First-principles data

CaNiIn4 in Cmcm, (010) surface, ending in half a plane of In over In
functional: r²SCAN
work function Φ: 4.1 eV

arsenopyrite-type RhP2 in No. 14, point defect O_P, on the 4e position, fractional coordinates 0.34, 0.62, 0.13
functional: r2SCAN with HSE06 band edges
remark: further charges may be stable
(+1/0) donor level above the valence band: 0.53 eV
(+1/0) donor level below the conduction band: 0.29 eV

Y7Au2Te2 in No. 44
functional: r²SCAN
average volume per atom: 28 Å3/atom

full-Heusler Co2MnAl, point defect Vac_Mn^0, μ_Mn at the Mn-rich limit
functional: r²SCAN
remark: ends as Co on Mn's site beside a vacancy of Co
defect formation energy: 1.8 eV

CaCu2O4 in No. 88, point defect H_i
functional: r2SCAN with HSE06 band edges
unpaired-electron count n_unp at a net charge of +1: 0.00
unpaired-electron count n_unp at a net charge of 0: 1

o-HfO2 in No. 29, nearest-neighbor Sc_Hf–H_i pair
functional: r²SCAN
metastable (0/−1) acceptor level above the valence band: 4.79 eV
metastable (−1/−2) double acceptor level above the valence band: 2.12 eV

periclase (MgO), nearest-neighbor Ga_Mg–N_O pair
functional: HSE06
association energy (positive means attraction) for Ga_Mg^+1 + N_O^+1 -> (Ga_Mg-N_O)^+2: -0.37 eV
association energy (positive means attraction) for Ga_Mg^+1 + N_O^0 -> (Ga_Mg-N_O)^+1: 0.32 eV
association energy (positive means attraction) for Ga_Mg^+1 + N_O^-1 -> (Ga_Mg-N_O)^0: 1.18 eV
association energy (positive means attraction) for Ga_Mg^-1 + N_O^-1 -> (Ga_Mg-N_O)^-2: -0.12 eV

double perovskite Ba2NiMoO6(110) slab, top layer 2 O, then Ba2NiMoO2
functional: r2SCAN+U
O surface-atom displacement along the outward normal, referenced to the slab center: -0.08 angstrom

LaAg2InF8(10-1) slab in No. 10, top layer 2 F, then 2 F and LaAg2In, from the bulk band edges
functional: r²SCAN
ionization potential (IP): 7.1 eV

LiB13C2(011) slab in No. 74, top layer Li, then 2 B
functional: r²SCAN
Li surface-atom displacement along the outward normal, referenced to the slab center: -0.19 angstrom

colusite Cu13Ge3MoS16(110) slab, top layer a half layer of Cu3GeS4, then Cu3GeS4 and Cu4MoS4
functional: r²SCAN
work function Φ: 5.4 eV

ZB GaAs, point defect As_Ga
functional: r2SCAN with HSE06 band edges
unpaired-electron count n_unp at a net charge of +2: 0.00
unpaired-electron count n_unp at a net charge of +1: 1
unpaired-electron count n_unp at a net charge of 0: 0.00

SrSnO3 in No. 63, point defect O_i, in the growth regime where the defect forms most readily
functional: r2SCAN with HSE06 band edges
remark: further charges may be stable
formation energy ΔE_f with the Fermi level at the center of the bandgap: 2.98 eV

monoclinic CaGe2O5(110) slab, top layer O, then CaGeO
functional: r²SCAN
height of occupied surface states above the valence-band maximum (VBM): 0.70 eV
direction-averaged surface stress (tensile positive): 2.1 N/m

ZnAlAsSe in No. 160, point defect Li_Zn
functional: r2SCAN with HSE06 band edges
remark: further charges may be stable
(0/−1) acceptor level above the valence band: 0.51 eV
(0/−1) acceptor level below the conduction band: 1.90 eV

Sr2YAg5S6 in C2/m, self-trapped hole
functional: r²SCAN
remark: no self-trapped carrier was found
E_trap: 0.00 eV

ordered InAs0.875P0.125 in No. 216, point defect Fe_In, 16e site at (0.62, 0.62, 0.62), most favorable growth conditions for the defect
functional: r2SCAN+rVV10 with HSE06 band edges
formation energy ΔE_f with the Fermi level at the center of the bandgap: 1.75 eV

Na2UO2(P2O7) in No. 33, point defect Vac_Na, at (0.03, 0.02, 0), Wyckoff 4a
functional: r2SCAN with HSE06 band edges
remark: further charges may be stable
emission bandwidth at 300 K for electron capture by a center of charge 0: 0.75 eV

Ti5Si3 in P63/mcm, dilute C solute on Si's site
functional: r²SCAN
dissolution energy at saturation: 2.12 eV
ΔV: -10.7 Å³ per solute atom

BaAl2Te4 in No. 125, point defect K_Ba
functional: r2SCAN+rVV10 with HSE06 band edges
remark: further charges may be stable
(0/−1) acceptor level above the valence band: 0.17 eV
(0/−1) acceptor level below the conduction band: 2.08 eV

Pd3(AsO4)2(011) slab in No. 2, top layer Pd, then 2 O, from the bulk band edges
functional: r²SCAN
CBM depth below vacuum: 5.7 eV

YScO2Se in No. 11, point defect N_Se
functional: HSE06
remark: further charges may be stable
(+2/+1) double donor level above the valence band: 0.33 eV
(+2/+1) double donor level below the conduction band: 2.91 eV
(+1/−1) transition level above the valence band: 1.07 eV
(+1/−1) transition level below the conduction band: 2.18 eV

CaNiZnSi2 in I-4m2, (101) surface, ending in Ca over Ni and, on the other side, ending in Zn over Si
functional: r²SCAN
average surface energy of the two slab faces: 1.28 J/m^2
mean tensile surface stress averaged over in-plane directions: 0.5 N/m

Ag2CdGeS4(101) slab in No. 121, top layer a half layer of Cd, then S, from the bulk band edges
functional: r²SCAN
CBM depth below vacuum: 4.7 eV